First-principles data

[rev-vdW-DF2] AlCpCl2 adsorbed on Al/Ni-terminated NiAl(110): shortest bond from adsorbate Al to surface Ni = 2.31 Å, shortest bond from adsorbate Al to surface Al = 3.02 Å, shortest bond from adsorbate Cl to surface Al = 2.50 Å, longest C-C bond length within the adsorbate = 1.46 Å, Al-C bond length within the adsorbate = 2.04 Å, Al-Cl bond length within the adsorbate = 2.30 Å